{"compound": "amorphous SiO2 with 4.1 OH per nm²", "system": "reaction O-H* + SiH3(NiPr2) → O-SiH3* + HNiPr2 (SiH3(NiPr2) = (diisopropylamino)silane), 1.45 nm² cell, gas at 10 Pa", "method": "transition-state theory on optB88-vdW//r2SCAN+rVV10", "remark": "r2SCAN+rVV10 missed its lab check on sticking probabilities; one patch of a glass that a learned potential made; the reference surface relaxed to a lower form; the slab has a lower form", "Arrhenius activation energy referenced to the adsorbed state at 250 °C [eV]": 0.38, "log10 of the first-order rate constant for reaction of the adsorbed species, in s⁻¹, at 250 °C": 8.9, "log k_b (base 10, backward reaction, s⁻¹) at 250 °C": 8.4, "base-10 logarithm of the reactive sticking coefficient, 250 °C": 0.0}